At the PBE0-D3(BJ)//ωB97X-D3(BJ) level, the gas-phase dissociative ionization e⁻ + InEt2Cl → InEtCl⁺ + C2H5 + 2 e⁻ (remark: not checked against measurements) shows a thermochemical threshold Eth(0 K) of 9.08 eV.